harmonic phonons in HSE06 (with PBEsol+U's Born charges) run on Cu5O2(AsO4)2 [P-1] finished: rms vibrational amplitude of oxygen along a single axis at 298 K with the HSE06 hybrid functional = 0.099 Å, average O phonon frequency (HSE06) = 474 1/cm
harmonic phonons in HSE06 (as a correction to r2SCAN's) run on zinc oxide (ZnO) finished: rms vibrational amplitude of oxygen along a single axis at 298 K with the HSE06 hybrid functional = 0.08 Å, average O phonon frequency (HSE06) = 453 1/cm